DFT results

Calculations on Ag on Ga's site in beta-Ga2O3 in C2/m (charge -1, spin 1/2, on the Ga site with 6 O at a mean 2.00 Å, about C1 symmetry, nucleus: Ga with 6 O at 1.90 to 2.09 Å, 3.08 Å from the atom with the most spin) with HSE06 (remark: the isotropic part lacks core polarization) yield a ⁶⁹Ga principal hyperfine coupling constant (smallest in magnitude) of -13.6 MHz, a gallium-69 hyperfine parameter along the principal axis of second-strongest coupling of -14.3 MHz and a ⁶⁹Ga principal hyperfine coupling constant (largest in magnitude) of -14.9 MHz. Calculations on Cuᵢ in α-alumina (total magnetic moment 2 μB for q = +3 and 1 μB for q = +2) with HSE06 (remark: such values missed their lab check) yield a luminescence band width at 0 K for capture of an electron by the defect with charge +3 of 0.73 eV. With r2SCAN+rVV10//rev-vdW-DF2, we obtain for the elementary step Ir(hfac)(CO)₂* → Ir(CF₃C(O)CC(CF₃)O)(CO)₂* + H* on NH-precovered Ir(211) (7.7 NH/nm²) (1.82 nm² cell, hfac: hexafluoroacetylacetonate) (remark: the same calculation in rev-vdW-DF2 missed its lab check on clean surfaces' barriers; the barrier may be far too high, as the path may not begin at the reactant's lowest pose) a saddle-point energy with respect to the gaseous reactant of -0.83 eV. Calculations on a Ga atom (with a share of the trapped electrons; neighbours O at 1.86, 1.90 and 1.99 Å; nearest metal Ga at 2.41 Å; 3.02 Å from the defect) at interstitial H (charge -1; as a hydroxyl; nearest metals Ga at 2.6 Å, Ga at 2.7 Å, Ga at 2.8 Å, Ga at 2.9 Å and Ga at 3.0 Å) in amorphous InGaO_x (In/Ga = 1/5) with r2SCAN (remark: not checked against measurements; a learned potential made the glass; metals trap two of the electrons, and in HSE06 such forms are almost never as stable as charge +1; includes a lasting rearrangement of the glass; without the cell's charged background, about 0.2 eV higher per unit of positive charge; with the core hole its sign may differ) yield a Ga 1s BE shift (initial state only) vs. mean Ga BE of the defect-free film of -0.10 eV and an initial-state ΔBE(Ga 1s) vs. the same atom without the defect of -0.16 eV.